The removal of one surface atom as GaF3(g) on initially adsorbate-free β-Ga2O3(010) surface in a rearranged configuration, with O atoms replaced at an areal density of 10.2 nm⁻², each by 2 F (1.37 nm² cell) was studied in rev-vdW-DF2//r²SCAN+rVV10 (remark: not checked against measurements; a rebuilt layer, which a real surface needn't reach; an upper bound), where its removal energy at the easiest site found, with any ligands taken from the surface equals 2.20 eV. Within r2SCAN, an In atom (with a share of the trapped electrons; neighbours O at 2.17 and 2.26 Å; nearest metal Zn at 3.33 Å; 3.12 Å from the defect) at interstitial H (charge -1; as a hydroxyl; nearest metals Ga at 2.5 Å, Zn at 2.7 Å, In at 2.8 Å, In at 3.1 Å and In at 3.1 Å) in amorphous InGaZnO4 of low density (4.75 g/cm³) (remark: such values missed their lab check, which had only other elements; a learned potential made the glass; metals trap two of the electrons, and in HSE06 such forms are almost never as stable as charge +1; includes a lasting rearrangement of the glass; the sign means little, as η is near 1) is found to have a ¹¹⁵In NQCC (C_Q) of -324 MHz and an asymmetry η_Q of the quadrupole coupling tensor of 0.96. Within ωB97M-V/SMD//B3LYP-D4, the fourth transition state in the aqueous cleavage of the Ge-Sn bond of GeF3-SnH3 (a cluster model of GeSn) by OH⁻ (3 further explicit waters, etchant at 1 mol/L, associative path; at this point: H transfer) is found to have an IAO atomic charge at the Ge centre of 1.86 e and a q_IAO(leaving Sn) of 0.11 e. Within r²SCAN+rVV10, the reaction SiH2Cl2(g) → SiHCl2* + H* (dissociative adsorption; SiHCl2 goes to the C atom and H to the Si atom) at an atom of a step's edge and the lower terrace's nearest (bare C and bare Si) on 4H-polytype SiC, (0001) surface with bilayer steps, remaining dangling bonds terminated by H (2.62 nm² cell) is found to have a Si-C bond length of the newly formed bond in the product of 1.90 Å and a H-Si bond length of the newly formed bond in the product of 1.48 Å. the gas-phase dissociative electron attachment e⁻ + MoCl4(NCMe) → MoCl3(NCMe)⁻ + Cl (NCMe: acetonitrile) was studied in PBE0-D3(BJ)//ωB97X-D3(BJ) (remark: not checked against measurements), where its reaction threshold energy from thermochemistry at 0 K equals 1.21 eV. the reaction Ru(dmpd)2(g) + 28 N2O(g) → Ru(s) + 14 CO2(g) + 11 H2(g) + 28 N2(g) (dmpd: 2,4-dimethylpentadienyl) was studied in ωB97M(2) with measured sublimation enthalpies (remark: the same calculation in ωB97M-V missed its lab check), where its reaction enthalpy at 298 K equals -81.88 eV. tetragonal (P42/nmc) ZrO2 with Sc on 6.25% of the cation sites and V on 6.25% of the cation sites (stress-free, one quasi-random Zr28Sc2V2O64 cell) was studied in r²SCAN+rVV10, where its effective coordination number of oxygen equals 3.0 and its average first-shell bond length of O equals 2.093 Å. Within rev-vdW-DF2, the reaction OSiO* → SiO* + O* on Si-terminated Mo3Si(110) is found to have a Si–O distance in the transition state, breaking bond of 2.35 Å, a magnitude of the imaginary vibrational wavenumber at the saddle point, slab kept rigid of 158 1/cm, a q_Bader(ads) at the TS of -2.05 e and a ZPVE correction to the forward barrier height of -0.04 eV. The reaction Cl* + H* → HCl(g) (recombinative desorption) at neighbouring atoms of two dimers in one row (Si-Cl and Si-H) on otherwise H-covered silicon(001)-2×1, strained by −1.5% in-plane (2.29 nm² cell) was studied in r²SCAN+rVV10, where its zero-point energy correction to the reaction energy to the separated products equals -0.08 eV. Within r²SCAN+rVV10, acetone adsorbed on bare W(110) (coverage 0.88 per nm², intact) is found to have a deformation energy of the surface of 0.21 eV, an adsorbate strain energy (distortion/interaction analysis) of 3.08 eV, an E_int between the deformed adsorbate and surface of -5.53 eV and a nonlocal dispersion component of E_ads of -0.46 eV. Within DD-PBE0 on HSE06 geometries, a complex of Ga-site Si and a Ga vacancy in wurtzite GaN (charge 0, spin 1, about C1 symmetry, nucleus: Ga with 4 N at 1.92 to 1.95 Å, 1.92 Å from the atom with the most spin) (remark: the ground state is unsure) is found to have a C_Q(⁶⁹Ga) of 11.4 MHz and a net spin within the atom's Voronoi cell of -0.005 electrons. Within HISS, a regular Ga-O bond near the interface of amorphous SiO2 on β-Ga2O3(010) (1.5 Å into the β-Ga2O3 from interface 1, total charge 0, reaction: Ga-O + H2 → Ga-H + H-O) (remark: one path at one site in one model; not checked against measurements) is found to have an E_TS − E_IS of 1.34 eV, a backward barrier of 0.67 eV and a reaction energy of 0.67 eV. Within transition-state theory on PBE0-D3(BJ), the gas-phase reaction SiMe4 + HF → SiMe3F + CH4 (remark: not checked against measurements; the barrier from the reactants' complex may be much higher) is found to have a log10(k′/s⁻¹), with k′ the pseudo-first-order rate constant at 100 Pa co-reactant and 200 °C of -12.2, a log10(k′/s⁻¹), with k′ the pseudo-first-order rate constant at 100 Pa co-reactant and 300 °C of -9.6 and a log10(k′/s⁻¹), with k′ the pseudo-first-order rate constant at 100 Pa co-reactant and 400 °C of -7.7. Within scalar-relativistic r²SCAN, an isolated neutral S–Pd atom pair (lowest electronic state found, classical scattering by the repulsive part of the potential, by centre-of-mass energy) (remark: not checked against measurements) is found to have a transport cross-section σ_tr at E = 100 eV of 3.64 Å², a transport cross-section σ_tr at E = 300 eV of 2.33 Å², a transport cross-section σ_tr at E = 1000 eV of 1.23 Å² and a transport cross-section σ_tr at E = 3000 eV of 0.596 Å². Antisite disorder in PtAl in P213 (long-range order parameter 0.75, where 1 is ordered and 0 random, atoms at rest, averaged over directions) was studied in PBEsol + Kubo-Greenwood (remark: not checked against measurements; the host has few or slow carriers, so it may be off severalfold; spin-orbit coupling, which is left out, would probably raise it), where its residual resistivity ρ_0 equals 147 μΩ·cm. an O vacancy near the interface of HfO2 on Si(001) (5.2 Å into the amorphous HfO2 from interface 2, the lower (001) face of Si against HfO2, at a site bonded to 3 Hf, Fermi level at the VBM of Si, against O2 molecules) was studied in HSE06 (remark: one site in one model; not checked against measurements), where its E_form(q = +1) equals 5.53 eV and its E_form(q = 0) equals 6.67 eV. Within transition-state theory on HSE06-D3(BJ)//r²SCAN+rVV10, the reaction [CHO2]* + Hf(NMe2)4 → NMe2* + [CHO2]Hf(NMe2)3 (Hf(NMe2)4 = tetrakis(dimethylamido)hafnium) at a full inhibitor layer of HCOOH (bound by HCOOH + OH* → CHO2* + H2O; 4.1 per nm²) on amorphous SiO2 film surface with an areal OH density of 4.1/nm² (1.45 nm² cell, gas at 10 Pa) (remark: not checked against measurements; an unconfirmed saddle; one patch of a glass that a learned potential made; the slab has a lower form; with estimated vibrations) is found to have a common logarithm of the forward reaction rate coefficient (per second, from the adsorbed state) at 250 °C of 0.2. Within PBEsol, substitutional Si in body-centered cubic Mo (remark: this method missed its lab check) is found to have a formation energy relative to the unstrained crystal at -1.5% hydrostatic volume strain of -91 meV, a formation energy relative to the unstrained crystal at +1.5% hydrostatic volume strain of 84 meV, a change in defect formation energy at -2% biaxial strain in the (110) plane of -152 meV, a change in defect formation energy at +2% biaxial strain in the (110) plane of 105 meV, a ΔE_f at -1% strain under uniaxial stress along [100] of -34 meV and a ΔE_f at +1% strain under uniaxial stress along [100] of 22 meV. the gas-phase reaction HfMe3 → HfMe2 + Me was studied in a collision-limit estimate on CCSD(T)//PBE0-D3(BJ) (remark: not checked against measurements), where its upper bound on log10(k∞/s⁻¹) at 200 °C equals -14.6, its upper bound on log10(k∞/s⁻¹) at 300 °C equals -9.0 and its upper bound on log10(k∞/s⁻¹) at 400 °C equals -5.2. Within ωB97M-V//r²SCAN+rVV10, adsorption system of CO2 on hydroxylated HfO2(-111) (monoclinic phase), 2.3 terminal and 2.3 bridging OH nm^-2 (coverage 0.76 per nm², intact) (remark: not checked against measurements; at best metastable, as a reacted form is lower in r2SCAN+rVV10) is found to have an adsorption energy (negative if bound) of -1.05 eV. the gas-phase dissociation MeCHO → HCO + CH3 (parent molecule: acetaldehyde) was studied in r²SCAN-D4//ωB97X-D3(BJ) (remark: not checked against measurements), where its bond dissociation energy (BDE) at 0 K equals 3.33 eV. An O atom (bonded to 2 In and 1 Ga at 1.83 to 2.24 Å) in amorphous In-Ga-Zn oxide (In:Ga:Zn = 2:2:1) (defect-free, quenched sample 2) was studied in LAK on r²SCAN geometries (remark: such values missed their lab check; a learned potential made the glass; the sign means little, as η is near 1), where its ¹⁷O NMR quadrupolar coupling parameter C_Q equals 3.49 MHz. the gas-phase dissociation Ta(NtBu)Cl3⁺ → TaCl3 + NtBu⁺ (rearranged) was studied in ωB97M-V//ωB97X-D3(BJ) (remark: not checked against measurements; a ground state's spin is unsure; spin-contaminated), where its dissociation energy at 0 K equals 2.95 eV. An In atom (bonded to 6 O; 2.63 Å from the defect) at interstitial H (charge +1; as a hydroxyl; nearest metals In at 2.4 Å, In at 2.5 Å, In at 2.6 Å, In at 2.8 Å and In at 3.3 Å) in amorphous InZnO_x (In/Zn = 5/1) was studied in HSE06 on r²SCAN geometries (remark: such values missed their lab check, which had only other elements; a learned potential made the glass), where its ¹¹⁵In NQCC (C_Q) equals 311 MHz. Within optB88-vdW//rev-vdW-DF2, the step in which adsorbed CH2CC(O)CCHCHC and adsorbed O react to give adsorbed CHCC(O)CCHCHC and adsorbed OH on Ir(111) (remark: the same calculation in rev-vdW-DF2 missed its lab check; close to its periodic image, so may depend on the cell's size; a much lower path may exist) is found to have an activation energy relative to the separately adsorbed reactants of 1.34 eV. A Zn atom (bonded to 4 O and 1 H; to 4 O without the defect; 1.70 Å from the defect) at an O vacancy holding one H (charge +1; as H on metal; the missing O was bonded to 1 In and 2 Zn; nearest metals Zn at 1.8 Å, Zn at 1.9 Å, In at 2.8 Å, Zn at 2.8 Å and Zn at 3.3 Å) in In-Ga-Zn oxide (amorphous, 1:1:2 metal atomic ratio) was studied in r2SCAN (remark: such values missed their lab check; a learned potential made the glass), where its nuclear quadrupole coupling constant C_Q of ⁶⁷Zn equals 29.0 MHz and its asymmetry η_Q of the quadrupole coupling tensor equals 0.49. Within one-shot HSE06 on r²SCAN+rVV10 orbitals and geometries, an unsupported (112) thin film of I41/amd anatase TiO2 with a thickness of 6 metal-atom layers (with 3 HF taken up on each face per 29 Å² cell) (remark: not checked against measurements; some molecules are loosely bound and turn easily; sensitive to the arrangement of H; one-shot gaps come out too wide in this compound; the k-mesh can miss a band edge) is found to have a depth of the conduction band minimum below the vacuum level, averaged over both faces of 4.48 eV and a computed bandgap energy (counting any surface states) of 4.34 eV. Within binary-encounter-Bethe (BEB) theory on Hartree-Fock orbitals with an ωB97M-V threshold, gaseous TaFCl3 (name: trichlorofluorotantalum) (remark: not checked against measurements; Hartree-Fock's electronic state may differ from DFT's) is found to have an electron-impact total ionization cross section (TICS) at 70 eV of 13.3 Å², an electron-impact total ionization cross section (TICS) at 100 eV of 13.1 Å², an electron-impact total ionization cross section (TICS) at 200 eV of 10.6 Å², an electron-impact total ionization cross section (TICS) at 500 eV of 6.28 Å² and an electron-impact total ionization cross section (TICS) at 1000 eV of 3.83 Å². Mg-site Ba in MgAl2O4 spinel was studied in DD-RSH-CAM, where its nearest-neighbour Ba–O distance, charge state +4 equals 2.29 Å, its Ba off-site displacement, q = +4 equals 0.91 Å, its nearest-neighbour Ba–O distance, charge state +3 equals 2.31 Å, its Ba off-site displacement, q = +3 equals 0.88 Å, its nearest-neighbour Ba–O distance, charge state +2 equals 2.33 Å and its Ba off-site displacement, q = +2 equals 0.55 Å. Sc-site Na in ordered Sc0.125Al0.875N in Cm (an ordered alloy) was studied in HSE06 (remark: a charge may not be stable), where its ZPL (e⁻ capture at q = -1) equals 3.26 eV, its reorganisation energy λ for electron capture by a centre of charge -1 equals 0.73 eV, its mean energy of the phonons coupled to electron capture by a center of charge -1 equals 76 meV, its S (Huang–Rhys, lower bound) for e⁻ capture at q = -1 equals 9.6, its classical activation energy for non-radiative electron capture by a centre of charge -1 equals 2.17 eV and its peak photon energy emitted if electron capture by the -1 charge state is radiative equals 2.53 eV. A surface Ni atom (bonded to 5 Si, and to I of the adsorbate; level with the adsorbate-free surface's top heavy atom) beside reacted SiH2I2 (split into SiH2 (on Ni and Si), I (on Ni) and I (on Si)) on bare NiSi(010), in the setting Pnma, whose b is the shortest axis (coverage 0.89 per nm²) was studied in r²SCAN ΔSCF on r²SCAN+rVV10 geometries (remark: its lab check passed, but had no case like this; the thin slab distorts; the surface is metastable, as it has a lower form; other products may be lower), where its binding energy offset of the nickel 2p3/2 photoemission peak from the substrate's own peak equals -1.07 eV, its Ni 2p3/2 initial-state shift vs. the substrate line equals -0.79 eV and its Ni 2p3/2 final-state shift vs. the substrate line equals -0.28 eV. wurtzite GaN with Sc on 25% of the cation sites, with the dopants filling adjacent basal planes in turn (stress-free, Ga36Sc12N48 cell) was studied in HSE06 on r²SCAN+rVV10 geometries (remark: this method missed its lab check), where its computed bandgap energy (counting any defect levels) equals 3.39 eV.